Computed values

compound & case & functional & remark & result \\
\hline
indium zinc oxide (amorphous, 1 In per 3 Zn) & Zn atom (bonded to 4 O; 3.55 Å from the defect) at interstitial H (charge -1; as a hydroxyl; nearest metals Zn at 2.3 Å, Zn at 2.4 Å, Zn at 2.4 Å, In at 2.7 Å and Zn at 2.8 Å) & r²SCAN & not checked against measurements; a learned potential made the glass; it may ionize in a larger cell; metals trap two of the electrons, and in HSE06 such forms are almost never as stable as charge +1; includes a lasting rearrangement of the glass; without the cell's charged background, about 0.2 eV higher per unit of positive charge; with the core hole its sign may differ & Zn 1s binding energy shift in the initial-state approximation, relative to the Zn mean in the pristine film -0.04 eV; defect-induced initial-state shift in the Zn 1s binding energy of the same atom 0.12 eV \\
the reaction MoOCl4* → MoOCl3* + Cl* on Mo(321) precovered with 5.4 Si per nm² & 1.11 nm² cell & harmonic transition-state theory on rev-vdW-DF2 & this method missed its lab check on clean surfaces' barriers; it may split as it lands; may be too fast, as any rise to the separated fragments isn't counted; further bonds break past the saddle & log10 of the forward rate coefficient in s⁻¹ at 200 °C 11.1; log10 of the forward rate coefficient in s⁻¹ at 300 °C 11.4; log10 of the forward rate coefficient in s⁻¹ at 400 °C 11.6 \\